Simulation summary

crystal, space group, theory, result
WNbO5, "P-1, #2", r²SCAN+U, density 7.08 g/cm³; energy above competing phases 41 meV/atom
Zr7Hf, "P-6m2, #187", r²SCAN, density 7.25 g/cm³; energy above competing phases 24 meV/atom; cohesive energy 5.76 eV/atom; states at Fermi level 0.74 per eV per atom
TlCa2Cl5, P21/c, optB88-vdW, density 3.83 g/cm³; energy above competing phases 3 meV/atom
In9BaLi3, "C2/m, #12", r²SCAN, density 6.24 g/cm³; energy above competing phases 53 meV/atom; cohesive energy 2.51 eV/atom; states at Fermi level 0.31 per eV per atom